{"formula": "monoclinic HfO2", "case": "substitutional Nb impurity at the Hf site complexed with an O self-interstitial (Nb_Hf–O_i), charge 0, spin 1/2, about C1 symmetry, nucleus: O with 3 Hf at 2.05 to 2.10 Å, 4.4 Å from the atom with the most spin", "xc": "r2SCAN on HSE06 geometries", "remark": "this charge is never the stable one", "local spin population from Voronoi analysis [electrons]": 0.021}
{"formula": "4H-SiC", "case": "substitutional Mg impurity at the Si site complexed with a C self-interstitial (Mg_Si–C_i), 4H polytype, charge +1, spin 1/2, on the quasi-cubic site of Si, about Cs symmetry, nucleus: Si with 4 C at 1.88 to 1.91 Å, 2.39 Å from the atom with the most spin", "xc": "DD-PBE0 on HSE06 geometries", "local spin population from Voronoi analysis [electrons]": 0.041}